Simulation summary

Task: estimate the r²SCAN molecular dynamics result for the recoil ejection of Ga from the surface of rearranged form of bare β-Ga2O3(010) (kick along the outward normal to the Ga atom, which has 4 Ga-O bonds to the surface and lies 0.29 Å below the highest atom, 1.37 nm² cell at 0 K, one trajectory after a recoil of 14.6 eV).
Answer: displacement of Ga along the outward surface normal after 8.51 fs 0.53 angstrom, displacement of Ga along the outward surface normal after 18 fs 1.06 angstrom, displacement of Ga along the outward surface normal after 26.99 fs 1.51 angstrom, displacement of Ga along the outward surface normal after 38.98 fs 2.04 angstrom, displacement of Ga along the outward surface normal after 51.81 fs 2.58 angstrom and displacement of Ga along the outward surface normal after 63.22 fs 3.03 angstrom